Simulation summary

InGaZnO₄ (amorphous, quench rate = 3 K/ps), O atom (bonded to 2 Ga and 1 Zn; 2.88 Å from the defect) at interstitial H (charge +1; as a hydroxyl; nearest metals Ga at 2.3 Å, Ga at 2.7 Å, In at 2.8 Å, Zn at 2.9 Å and In at 3.0 Å) by r²SCAN (remark: such values missed their lab check; a learned potential made the glass; includes a lasting rearrangement of the glass; the sign means little, as η is near 1) → ¹⁷O C_Q 6.02 MHz, asymmetry parameter of the nuclear quadrupole interaction 0.91